First-principles data

Crystal & Space group & Case & Method & Remark & Result \\
\hline
Cd$_{2}$SSe & #2 & neutral sulfur monovacancy (site 1 of 2), 36-atom host supercell, chemical potentials taken from the elemental phases & SG4 & doubtful: it includes the strain energy of another functional's geometry & formation energy 1.61 eV \\
RbAg$_{2}$AuSe$_{2}$ & #12 & - & SG4 & - & bulk modulus 12 GPa \\
Ti3Ni5 & P4/mmm & (110) surface, 4.3 Å film & HSE06 & - & computed band gap 0.00 eV \\
marcasite-type platinum dibismuthide(110) slab & - & thickness t = 8.6 Å & LDA & - & work function 4.46 eV \\
Hf$_{3}$Ti$_{5}$Si$_{8}$ & #6 & gallium on the silicon site (site 4 of 8), 1 out of 16 & r2SCAN & - & density of states within about 0.4 eV of the Fermi level 0.361 states/eV per atom \\
Co2AuSn4 & R-3m & - & r2SCAN & - & volume 19.3 Å³/atom \\
Ti2Nb2NiCu3 & Pmm2 & - & PBEsol & doubtful: the cell and its end members may not have kept one structure & energy of mixing from Ti4NiCu3 and Nb4NiCu3 in the Pmm2 structure -11.39 meV/atom \\
Sr$_{7}$Ag$_{3}$ & #186 & gold on the silver site, 1 out of 12 & PBEsol & - & density of states within about 0.4 eV of the Fermi level 0.856 states/eV per atom \\
CdHg$_{2}$S$_{2}$Se & #5 & neutral selenium monovacancy, supercell size: 24 atoms & r²SCAN+D3(BJ) & - & mean outward shift of the defect site's first shell of neighbours -0.471 Å; largest shift of a host atom 0.583 Å \\
CaNi3Al2 & P6/mmm & neutral Al-on-Ni antisite, 36-atom cell, from the pure elements & PBEsol & - & formation energy 0.67 eV \\
La$_{3}$Pd$_{3}$Ag$_{3}$Al$_{5}$Ga & #1 & intermediate pair configuration & PBEsol & - & density of states within about 0.4 eV of the Fermi level 0.655 states/eV per atom; interaction energy of the pair (negative for attraction) -0.013 eV \\
Ba$_{3}$ZnN$_{2}$O(110) slab & #123 & thickness t = 11.5 Å & r²SCAN+SOC & - & ionization energy 2.36 eV \\